Calculated properties

| Crystal | Symmetry | Case | Theory | Remark | Result |
|---|---|---|---|---|---|
| intermetallic Ni2Pd6Ag | P-6m2 | - | r2SCAN | - | electrons per atom (filled shells, Ni 3d) 8.6; band centre from the Fermi level (filled shells, Ni 3d) -2.51 eV; electrons per atom (filled shells, Pd 4d) 9.3; band centre from the Fermi level (filled shells, Pd 4d) -2.63 eV; electrons per atom (filled shells, Ag 4d) 9.9; band centre from the Fermi level (filled shells, Ag 4d) -4.45 eV |
| intermetallic MgIr2Zn | C2/m | - | r2SCAN | - | field gradient Vzz (Ir) 5.52 ×10²¹ V/m²; field gradient's asymmetry (Ir) 0.13 |
| intermetallic Sc4Pd3Pt | R-3m | - | r2SCAN | - | field gradient Vzz (Pt) 1.53 ×10²¹ V/m²; field gradient's asymmetry (Pt) 0.00 |
| CrAsF | C2/m | - | r2SCAN+rVV10 | - | nearest neighbours (Cr–F) 1.98 Å; nearest neighbours (Cr–As) 2.62 Å |
| Cu2ZrSe2S | C2/m | - | GW (G0W0 from r2SCAN) | - | theoretical least direct gap 1.48 eV; theoretical band gap with spin-orbit coupling 1.23 eV; theoretical least direct gap with spin-orbit coupling 1.48 eV |
| Mg2Pt3Ge (magnesium platinum germanide) | P63/mmc | - | r2SCAN | - | field gradient Vzz (Pt) -18.1 ×10²¹ V/m²; field gradient's asymmetry (Pt) 0.94 |
| a-Se-Sb (17 at.% Sb, balance Se) | - | - | HSE06 | a learned potential made the glass; the network and its density may be an artifact of the potential | theoretical gap without tail states 2.098 eV |
| TiMo2Se4S2 | P3m1 | p-type conduction | r2SCAN+SOC | The undoped crystal's own electrons and holes change the coefficient by 10 μV/K or more up to 10²⁰ per cm³ at 300 K, up to 10²⁰ at 600 K and up to 10²¹ at 900 K, and the second set's often at heavier doping and lower temperature too. Those values, of which some even have their sign reversed, hang on the overlap, and on giving electrons and holes the same relaxation time. r2SCAN can close a real gap. HSE06 gives these bands a gap of 0.05 eV | highest power factor over relaxation time (300 K) 6.1 ×10¹⁰ W/(m K² s); highest power factor over relaxation time (600 K) 16 ×10¹⁰ W/(m K² s); highest power factor over relaxation time (900 K) 22 ×10¹⁰ W/(m K² s) |
| AgMnO4 | P21/c | - | HSE06+SOC | - | undoped conductivity over relaxation time (600 K) 1.3e-05 ×10¹⁸ per Ω m s |
| VIrSi | Pnma | 193Ir Mössbauer spectrum | r2SCAN | - | quadrupole splitting (Ir) -1.23 mm/s; field gradient Vzz (Ir) -7.28 ×10²¹ V/m²; field gradient's asymmetry (Ir) 0.76 |
| Co3Ni2Rh | Fddd | - | r2SCAN+SOC | - | orbital moments (spins along c, Rh) 0.056 μB; orbital moments (spins along b, Rh) 0.052 μB |
| intermetallic V2CoIr | P4/mmm | 193Ir Mössbauer effect | r2SCAN | - | quadrupole splitting (Ir) 1.59 mm/s; field gradient Vzz (Ir) 10.3 ×10²¹ V/m²; field gradient's asymmetry (Ir) 0.00 |